{"compound": "Rh4Ni", "space_group": "#87", "method": "r2SCAN-L", "electronic DOS in a window of about ±0.2 eV centered on the Fermi energy [states/eV per atom]": 1.536}
{"compound": "Mg2YBiO6", "space_group": "#146", "system": "neutral yttrium on the magnesium site (site 1 of 2), supercell size: 40 atoms, reference: pure elements", "method": "r2SCAN+D3(BJ)-ATM", "formation energy [eV]": -1.8}
{"compound": "UPtSn", "space_group": "P-62m", "method": "hybrid DFT (HSE06)", "magnetization M [μ_B/atom]": 1.0}
{"compound": "Mg3ZnS3Te", "space_group": "#6", "method": "HLE17", "electron effective mass m* [m_e]": 0.28}